Calculated properties

At the HSE06 level, Au3O2 (space group R-3m) shows a mean atomic volume of 17 Å³/atom.

At the PET-OMAD-S+D3(BJ) (machine-learned potential) level, Mg3STe2 (space group P-3m1) (+1% isotropic strain within the (10-10) plane) shows a total energy per atom referenced to zero strain of 1.487 meV atom⁻¹ and a mean in-plane stress σ∥ (positive = tensile) of 1.105 GPa.